First-principles data

CdPb3Se4 (space group Pm-3m, no. 221) by optB88-vdW (remark: doubtful) -> density of states within about 0.4 eV of the Fermi energy 0.121 states/eV per atom
Si2CGe (space group P3m1), (11-20) surface, 5.1 Å film by GGA-PBE -> density of states within about 0.2 eV of the Fermi energy 0.364 states/eV per atom
NbW (space group Cmme), (010) surface, 4.6 Å film by GGA-PBEsol -> vacuum work function 4.3 eV
ScAlN2 (space group R-3m, no. 166), point defect C_N, 1 out of 14 by GGA-PBE (remark: doubtful) -> total spin magnetic moment of the cell 0.143 Bohr magnetons, maximum spin magnetic moment on a single atom 0.043 Bohr magnetons
Al4B4N4AsP3 (space group P-6m2) by LDA -> average volume per atom 14 Å3/atom
ZrTi2NbN4 (space group R3m, no. 160) by GGA-PBEsol -> E_f -1.7 eV per atom
Y3In3GaAlN8 (space group C222, no. 21) by GGA-PBEsol (remark: doubtful: the cell and its end members may not have kept one structure) -> mixing enthalpy with respect to C222 Y3In4AlN8 and C222 Y3Ga4AlN8 24.48 meV atom⁻¹
Al6P2SbAs3 (space group Cm, no. 8) by GGA-PBE (remark: doubtful) -> electron band mass 0.33 m_0
antifluorite Mg2Ge(111) surface, film thickness 11.0 Å by HSE06@PBE -> computed band-gap energy 1.0 eV; vs experimental value: bulk Mg2Ge (antifluorite, Fm-3m): band gap 0.54 eV (298 K)
ScGaN2(11-20) surface (space group P3m1, no. 156), film thickness 10.1 Å by PW91 (remark: doubtful: it includes the strain energy of another functional's geometry) -> surface energy per unit area 1.5 J/m^2
SnGeF4 (space group P21, no. 4), nanosheet, number of layers: 1 by r2SCAN+rVV10+SOC -> electron affinity 2.4 eV
ZrBr4 (space group P2/c) by rev-vdW-DF2 (remark: doubtful) -> orientationally averaged effective hole mass (harmonic average) 1.133 m_0